| Compound | Method | Remark | 0 K dissociation energy [eV] |
|---|---|---|---|
| gas-phase reaction GaH₂F⁻ → GaH₂ + F⁻ | ωB97M-V//ωB97X-D3(BJ) | not checked against measurements | 2.77 |
| gas-phase dissociation HfCl3(OiPr)⁻ → HfCl2(OiPr)⁻ + Cl | ωB97M-V//ωB97X-D3(BJ) | not checked against measurements | 5.00 |
| gas-phase dissociation B(CH2Ph)Cl2⁺ → B(CH2Ph)Cl + Cl⁺ | ωB97M-V//ωB97X-D3(BJ) | not checked against measurements | 9.66 |
| the gas-phase dissociation Si(NMe2)(OMe)⁺ → Si(NMe2)⁺ + OCH3 | ωB97M-V//ωB97X-D3(BJ) | not checked against measurements | 2.72 |
| gas-phase reaction FeI₂(CO)₃⁻ → FeI(CO)₃ + I⁻ | ωB97M-V//ωB97X-D3(BJ) | not checked against measurements; a ground state's spin is unsure | 1.85 |
| the gas-phase dissociation Sn(CH2SiMe3)Cl3⁻ → SnCl3 + CH2SiMe3⁻ | ωB97M-V//ωB97X-D3(BJ) | not checked against measurements | 3.93 |
| gas-phase reaction SiBr₄⁻ → SiBr₃ + Br⁻ | ωB97M-V//ωB97X-D3(BJ) | not checked against measurements | 1.71 |
| ZnH(SH)⁻(g) → Zn(SH)⁻(g) + H(g) | ωB97M-V//ωB97X-D3(BJ) | not checked against measurements | 1.73 |
| gas-phase dissociation SiMe(OMe)⁺ → SiMe⁺ + OCH3 | ωB97M-V//ωB97X-D3(BJ) | not checked against measurements | 3.60 |
| gas-phase dissociation AlCpH⁺ → AlH + Cp⁺ | ωB97M-V//ωB97X-D3(BJ) | not checked against measurements | 5.10 |
| gas-phase reaction ZrFCl₃⁻ → ZrCl₃ + F⁻ | ωB97M-V//ωB97X-D3(BJ) | not checked against measurements | 4.59 |
| the gas-phase dissociation HfCl2(NH3)⁺ → HfCl2 + NH3⁺ | ωB97M-V//ωB97X-D3(BJ) | not checked against measurements | 5.04 |
| the gas-phase dissociation ZrCl(NH2)⁺ → Zr(NH2) + Cl⁺ | ωB97M-V//ωB97X-D3(BJ) | not checked against measurements; a ground state's spin is unsure | 11.62 |
| gas-phase dissociation GeH2(NHMe2)⁺ → GeH(NHMe2)⁺ + H | ωB97M-V//ωB97X-D3(BJ) | not checked against measurements | 1.94 |
| gas-phase dissociation HfF4(CO)⁺ (in loosely held pieces) → HfF3(CO) + F⁺ | ωB97M-V//ωB97X-D3(BJ) | not checked against measurements; DFT may falsely share the charge between the ion's pieces | 11.62 |
| dissociation of gaseous SnCl(NH₂)⁺ into Sn(NH₂) and Cl⁺ | ωB97M-V//ωB97X-D3(BJ) | not checked against measurements | 8.06 |
| unimolecular gas-phase decomposition of the rearranged CrOCl₄ monocation to CrOCl₃⁺ + Cl | ωB97M-V//ωB97X-D3(BJ) | not checked against measurements; the double hybrid and the other functionals disagree | 1.48 |
| gas-phase dissociation SiBr(OMe)⁻ → SiBr⁻ + OCH3 | ωB97M-V//ωB97X-D3(BJ) | not checked against measurements | 4.03 |
| dissociation of gaseous SiH₂(NiPr₂)⁺ into SiH(NiPr₂) and H⁺ | ωB97M-V//ωB97X-D3(BJ) | not checked against measurements | 9.57 |
| gas-phase dissociation SnH3(tBu)⁻ → SnH3⁻ + tBu | ωB97M-V//ωB97X-D3(BJ) | not checked against measurements; the ion is at best metastable | 0.19 |
| gas-phase dissociation GaMe(OMe)⁺ → Ga(OMe) + CH3⁺ | ωB97M-V//ωB97X-D3(BJ) | not checked against measurements | 4.03 |
| the gas-phase dissociation BMe2Br⁻ → BMe2⁻ + Br | ωB97M-V//ωB97X-D3(BJ) | not checked against measurements; the ion is at best metastable | 4.20 |
| the gas-phase dissociation TaF(NH2)⁻ → TaF + NH2⁻ | ωB97M-V//ωB97X-D3(BJ) | not checked against measurements; a ground state's spin is unsure | 4.52 |
| the gas-phase dissociation GeCl(NH2)2⁺ → GeCl(NH2)⁺ + NH2 | ωB97M-V//ωB97X-D3(BJ) | not checked against measurements | 4.08 |